{"compound": "zinc-blende InP", "space_group": "F-43m", "system": "Be on In's site next to Si on In's site, charge 0, Cs symmetry, local vibrational mode: the 9th highest of 12 found about its light atoms, in a phonon gap", "method": "DFT-r2SCAN", "remark": "further local modes may be missing; the cell may be too small", "higher of the kinetic energy distribution (KED) fractions for the 2 phosphorus atoms 2.24 Å from the defect's beryllium": 0.39, "fractional contribution of the defect's beryllium atom to the kinetic energy of the mode": 0.12, "fraction of the mode's kinetic energy on a P atom 2.24 Å from the defect's Be atom (smaller fraction of 2 such atoms)": 0.12, "squared amplitude of the normalized mass-weighted eigenvector on a P atom 2.31 Å from the defect Be": 0.07, "squared amplitude of the normalized mass-weighted eigenvector on a P atom 2.33 Å from the defect Si": 0.05}
{"compound": "α-cristobalite SiO2(101) slab with 4.9 single Si–OH groups per square nanometer of surface", "system": "reaction Ga-O-H* + Ti(OMe)4 → Ga-O-Ti(OMe)3* + MeOH (next cycle's ligand exchange; following O-H* + GaMe3 → O-GaMe2* + CH4 and then O-GaMe2* + H2O → O-GaMe(OH)* + CH4 and then O-GaMe(OH)* + H2O → O-Ga(OH)2* + CH4; the grafted Ga is bonded to one O and one OH of the surface), simulation cell of area 1.63 nm²", "method": "r2SCAN+rVV10", "remark": "the reference surface relaxed to a lower form; the starting fragment isn't quite the equation's", "TS bond length of the new H-O bond [Å]": 2.00, "TS bond length of the new Ti-O bond [Å]": 2.11, "TS bond length of the scissile O-H bond [Å]": 0.97, "TS bond length of the scissile Ti-O bond [Å]": 1.92}
{"compound": "TiB2", "space_group": "P6/mmm", "system": "N trapped at a vacancy of Ti, N next to 2 B", "method": "DFT-r2SCAN", "Bader charge on N [e]": -1.75, "nitrogen atomic volume V from Bader partitioning [Å3]": 10.4}
{"compound": "bare Si0.5Ge0.5(100) in the p(2×2) buckled-dimer reconstruction", "system": "Si atom (bonded to 3 C and Cl) of intact adsorbed SiMe3Cl, coverage 0.82 × 10¹⁴ cm⁻²", "method": "r2SCAN ΔSCF on r2SCAN+rVV10 geometries", "remark": "not checked against measurements; one random arrangement of the alloy; at best metastable, as a reacted form is lower", "core-level shift (CLS) of Si 2p3/2 relative to the Si atom with 3 C and one Cl as nearest neighbors in the free Me3SiCl molecule [eV]": -0.13, "initial-state contribution to the Si 2p3/2 core-level binding-energy shift relative to Si bonded to 3 C and Cl in gaseous SiMe3Cl [eV]": 1.42, "ΔE_FS, final-state part of the Si 2p3/2 CLS referenced to Si bound to 3 C and Cl in gaseous (CH3)3SiCl [eV]": -1.55}
{"compound": "tetragonal (P42/nmc) Hf0.25Zr0.75O2 with La on 6.25% of the cation sites and compensating vacancies on 1.56% of the O sites", "system": "stress-free, one quasi-random Zr23Hf7La2O63 cell", "method": "DFT-r2SCAN", "remark": "not checked against measurements; the tetragonal cell has distorted in this method", "shortest axis of the pseudocubic unit cell [Å]": 5.126, "intermediate pseudocubic lattice parameter [Å]": 5.136, "maximum pseudocubic lattice parameter [Å]": 5.261}
{"compound": "gas-phase reaction Hf(CH3)2Cp2 + Si(CH3)(OSiH3)3 → Hf(CH3)3Cp + Si(OSiH3)3(cyclo[CHCHCHCHCH])", "system": "second reactant: a molecular model of a methyl; surface modeled: a low-k organosilicate", "method": "PBE0-D3(BJ)//ωB97X-D3(BJ)", "remark": "not checked against measurements; DFT didn't confirm the whole path; part of the path wasn't followed, so the barrier may be higher", "enthalpy of activation at 298 K measured from the separated reactants along the singlet path [kJ mol⁻¹]": 256.0}
{"compound": "a-Ga2O3", "system": "Ga atom (neighbours O at 1.86, 1.88, 1.99 and 2.02 Å; nearest metal Ga at 2.67 Å; 5.07 Å from the defect) with the most spin in its sphere at an O vacancy (charge +1; the missing O was bonded to 3 Ga; nearest metals Ga at 1.9 Å, Ga at 2.2 Å, Ga at 3.1 Å, Ga at 3.1 Å and Ga at 3.2 Å)", "method": "LAK on r2SCAN geometries", "remark": "not checked against measurements; a learned potential made the glass; the isotropic part lacks core polarization; this form is never the stable one in HSE06", "a_iso for ⁶⁹Ga [MHz]": 949, "⁶⁹Ga principal hyperfine coupling (smallest in magnitude) [MHz]": 898, "⁶⁹Ga hyperfine principal value (intermediate in magnitude) [MHz]": 900, "⁶⁹Ga hyperfine principal value (largest in magnitude) [MHz]": 1048}
{"compound": "rock salt-type GaN:Sr,Hf (4.17% Sr, 4.17% Hf, relative to all cations)", "system": "no applied stress, one SQS realization with cell contents Ga44Sr2Hf2N48", "method": "HSE06 on r2SCAN+rVV10 geometries", "remark": "this method missed its lab check", "calculated band-gap energy (counting any defect levels) [eV]": 1.78}